| Compound | System | Functional | Remark | Result |
|---|---|---|---|---|
| bare Mo(110) | N atom (bonded to C and W, and to Mo of the surface; one of 2 alike) of intact adsorbed W(NtBu)2(NMe2)2, coverage 0.65 per nm² | RPBE ΔSCF on r2SCAN+rVV10 geometries | its lab check passed, but had no case like this; partly dissociated, with a bond stretched by over 18%; at best metastable, as a reacted form is lower | N 1s binding energy (referenced to the Fermi level, calibrated to one measured line) 396.98 eV |
| bare TiN(100) | N atom (in C2H6N; bonded to 2 C, and to Ti of the surface) of the adsorbed product of the step SiH(NMe2)3 → SiH(NMe2)2* + NMe2*, coverage 0.86 per nm² | PBEsol ΔSCF on r2SCAN+rVV10 geometries | its lab check passed, but had no case like this; the program warned about the relaxation's electronic state; the product may have lower forms | N 1s binding energy (referenced to the Fermi level, calibrated to one measured line) 397.88 eV; N 1s CLS relative to the substrate component 0.45 eV |
| bare Ir(111) | N atom (in C4H12N2Ti; bonded to 2 C and Ti, and to Ir of the surface) of the adsorbed product of the step Ti(NMe2)3* → Ti(NMe2)2* + NMe2* (earlier: Ti(NMe2)4 dissociates at its bond to NMe2), coverage 0.98 per nm² | r2SCAN ΔSCF on r2SCAN+rVV10 geometries | its lab check passed, but had no case like this; the product may have lower forms | N 1s binding energy (referenced to the Fermi level, calibrated to one measured line) 398.48 eV |
| β-Si3N4(0001) with 6.0 NH2 and 6.0 NH per nm² | N atom (in C2H10N3Si; bonded to 2 H and N) of the adsorbed product of the step N-SiH(NMe2)2* + N2H4 → N-SiH(NMe2)(NHNH2)* + HNMe2 (earlier: SiH(NMe2)3 binds at N-H and loses NMe2 as HNMe2), coverage 0.67 per nm² | r2SCAN ΔSCF on r2SCAN+rVV10 geometries | its lab check passed, but had no case like this; the product may have lower forms | binding energy E$_{b}$ of the nitrogen 1s level with respect to the vacuum level of the surface without adsorbates (calibrated to one measured line) 403.79 eV; N 1s CLS relative to the substrate component 3.37 eV; initial-state contribution to the N 1s core-level shift relative to the substrate peak 2.06 eV; relaxation contribution to the N 1s chemical shift with respect to the substrate peak 1.31 eV |
| bare Cu(111) | N atom (in CH3N; bonded to C, and to 3 Cu of the surface) of the adsorbed product of the step NMe2* → NMe* + CH3* (earlier: NMe2 is adsorbed alone), coverage 1.14 per nm² | RPBE ΔSCF on r2SCAN+rVV10 geometries | its lab check passed, but had no case like this; the product may have lower forms | N 1s binding energy (referenced to the Fermi level, calibrated to one measured line) 396.58 eV |
| AlN(10-10) slab with each top Al terminated by a single NH$_{2}$ and each top N by a single H | N atom (bonded to 2 C and Hf) of intact adsorbed Hf(NMe2)4, coverage = 1.08/nm2 | r2SCAN ΔSCF on r2SCAN+rVV10 geometries | its lab check passed, but had no case like this | binding energy E$_{b}$ of the nitrogen 1s level with respect to the vacuum level of the surface without adsorbates (calibrated to one measured line) 401.22 eV; N 1s CLS relative to the substrate component 0.35 eV; initial-state contribution to the N 1s core-level shift relative to the substrate peak -0.25 eV; relaxation contribution to the N 1s chemical shift with respect to the substrate peak 0.60 eV |
| SiO$_{2}$ on 4H-SiC(0001) and (000-1) (model 4) | added N atom (bonded to 2 H at 1.01 Å and 1 C at 1.43 Å; 0.6 Å into the amorphous SiO2 from the interface at the Si face (0001) of 4H-SiC) at a regular C-C bond with added NH (charge 0; 0.1 Å into the 4H-SiC from the interface at the Si face (0001) of 4H-SiC) in a stack | r2SCAN ΔSCF on HSE06 geometries | atoms' shifts narrowly missed their lab check; one small model of the interface; a bond of the stack has broken; the named bond stays whole, and another breaks | N 1s BE (vs. 4H-SiC VBM, calibrated to one measured line) 397.14 eV |
| hydroxylated wurtzite ZnO(0001) with a bridging OH density of 5.6 × 10¹⁴ cm⁻² | N atom (in NH2; bonded to 2 H, and to 2 Zn of the surface) of the adsorbed product of the step OH* + NH3 → NH2* + H2O, coverage = 0.92/nm2 | r2SCAN ΔSCF on r2SCAN+rVV10 geometries | the slab has an unscreened polarization field; the slab's own field lowers the top's lines by roughly 0.2 eV against the substrate's; the product may have lower forms | binding energy E$_{b}$ of the nitrogen 1s level with respect to the vacuum level of the surface without adsorbates (calibrated to one measured line) 401.26 eV |
| pristine (0001) facet of α-phase Al$_{2}$O$_{3}$ | N atom (bonded to 2 C and Al, and to Al of the surface; one of 3 alike) of intact adsorbed Al(NMe2)3, coverage = 0.73/nm2 | HSE06 ΔSCF on r2SCAN+rVV10 geometries | its lab check passed, but had no case like this; partly dissociated, with a bond stretched by over 18% | binding energy E$_{b}$ of the nitrogen 1s level with respect to the vacuum level of the surface without adsorbates (calibrated to one measured line) 403.88 eV |
| TiN(001)/HfO$_{2}$(010)/TiN(001) heterostructure with HfO$_{2}$ in the monoclinic phase | N atom (bonded to 5 Ti at 2.04 to 2.08 Å; 2.2 Å from the defect's centre; 4.2 Å into the electrode from the electrode's other outer plane) at a Ti vacancy (4.2 Å into the electrode from the electrode's outer plane) in a stack | LAK ΔSCF on r2SCAN geometries | atoms' shifts narrowly missed their lab check; one small model of the interface; the stack has a lower, rebuilt form | N 1s BE (vs. E$_{F}$, calibrated to one measured line) 396.45 eV; N 1s core-level shift (CLS) referenced to the mean binding energy within the electrode in the absence of the defect -0.52 eV |
| aminated monoclinic HfO2(001), with 3.8 bridging NH2 and 3.8 bridging OH per nm² | surface N atom (bonded to 3 H and Hf; 1.0 Å above the adsorbate-free surface's top heavy atom) beside reacted H2O (split into OH (on Hf) and H (on N)), coverage 0.95 per nm² | r2SCAN ΔSCF on r2SCAN+rVV10 geometries | its lab check passed, but had no case like this; the surface is metastable, as it has a lower form; other products may be lower | binding energy E$_{b}$ of the nitrogen 1s level with respect to the vacuum level of the surface without adsorbates (calibrated to one measured line) 405.10 eV |
| GaN(10-10) (clean surface) | surface N atom (bonded to 3 Ga, and to Al of the adsorbate; 0.1 Å above the adsorbate-free surface's top heavy atom) beside intact adsorbed AlEt3, coverage = 1.01/nm2 | PBEsol ΔSCF on r2SCAN+rVV10 geometries | its lab check passed, but had no case like this; at best metastable, as a reacted form is lower | binding energy E$_{b}$ of the nitrogen 1s level with respect to the vacuum level of the surface without adsorbates (calibrated to one measured line) 402.27 eV; N 1s CLS relative to the substrate component 0.19 eV |
| Cl:Si$_{0.5}$Ge$_{0.5}$(100)-(2×1) with both atoms of every dimer singly Cl-terminated | N atom (in FN; bonded to F, and to Si and Ge of the surface) of reacted NF3 (split into FN (on Ge and Si), F (on Si) and F (on Ge)), coverage = 0.82/nm2 | r2SCAN ΔSCF on r2SCAN+rVV10 geometries | one random arrangement of the alloy; other products may be lower; less sure, as electrons probably drifted into a level that the hole pulls down | binding energy E$_{b}$ of the nitrogen 1s level with respect to the vacuum level of the surface without adsorbates (calibrated to one measured line) 404.75 eV |
| bare NiSi(010), in the setting Pnma, whose b is the shortest axis | N atom (bonded to C and Ta) of intact adsorbed Ta(NtBu)(NEt2)3, coverage 0.44 per nm² | r2SCAN ΔSCF on r2SCAN+rVV10 geometries | its lab check passed, but had no case like this; the thin slab distorts; the surface is metastable, as it has a lower form; a charge-transfer final state, so the main line may lie higher | N 1s binding energy (referenced to the Fermi level, calibrated to one measured line) 397.19 eV |
| InP(110) (clean surface) | N atom (in C6H18N3Sn; bonded to 2 C and Sn) of reacted Sn(NMe2)4 (split into C6H18N3Sn (on In) and C2H6N (on P)), coverage = 0.68/nm2 | PBEsol ΔSCF on r2SCAN+rVV10 geometries | its lab check passed, but had no case like this; other products may be lower | binding energy E$_{b}$ of the nitrogen 1s level with respect to the vacuum level of the surface without adsorbates (calibrated to one measured line) 402.42 eV |
| clean Al(111) surface | N atom (bonded to 2 H and N, and to Al of the surface) of intact adsorbed N2H4, coverage = 0.91/nm2 | RPBE ΔSCF on r2SCAN+rVV10 geometries | its lab check passed, but had no case like this | N 1s binding energy (referenced to the Fermi level, calibrated to one measured line) 401.16 eV |